TiAlV2Pd12 in I4/mmm, tetragonal; DFT-PBEsol; V/N: 14.2 Å^3/atom
CdZn4Se4Te in R3m, rhombohedral; Stillinger-Weber (force field); V/N: 24.8 Å^3/atom
Ca2Cu2Cr2TeS5 in Pm, monoclinic; PET-OMat-S (machine-learned potential); V/N: 19.5 Å^3/atom
Zr2Hf2Ge3 in C2/m; DFT (r2SCAN); V/N: 21.5 Å^3/atom